DFT (LDA) run on NbSnS₄ (#10), two-dimensional (2D) nanosheet, 1-layer slab (remark: doubtful: it includes the strain energy of another functional's geometry) finished: formation energy from the elements = -0.7 eV/atom
PBE+D3(BJ) run on TaMoS₂Se₂ (#6), two-dimensional (2D) nanosheet, 1-layer slab finished: formation energy from the elements = -0.8 eV/atom
r2SCAN+rVV10 run on MoSTe (R3m) finished: formation energy from the elements = -0.6 eV/atom
DFT-PBEsol run on Mn₃CoB₄ (#6) finished: formation energy from the elements = -0.5 eV/atom
DFT-PBE run on Ba₂ZnBiSb (#46) finished: formation energy from the elements = -0.8 eV/atom
BLYP run on PbCdSSe (#160) (remark: doubtful: it includes the strain energy of another functional's geometry) finished: formation energy from the elements = -0.6 eV/atom
PET-OMat-S (machine-learned potential) run on Ta₃Nb₃PN₅ (#5) finished: formation energy from the elements = -0.9 eV/atom
DFT-PBE run on Y₃Sc₂InN₆ (#8) (remark: doubtful: it includes the strain energy of another functional's geometry) finished: formation energy from the elements = -1.4 eV/atom
DFT (LDA) run on ordered Bi₂Se₁.₅Te₁.₅ (#10) finished: formation energy from the elements = -0.3 eV/atom
DFT (LDA) run on WC-type VN finished: formation energy from the elements = -1.7 eV/atom [experiment: VN (face centred cubic, Fm-3m): formation enthalpy -218 kJ/mol]
PET-OMAD-S+D3(BJ) (machine-learned potential) run on Cd3HgS2Se2 (Cm) finished: formation energy from the elements = -0.5 eV/atom
DFT-PBEsol run on MgCdZn2S4 (R3m) finished: formation energy from the elements = -0.9 eV/atom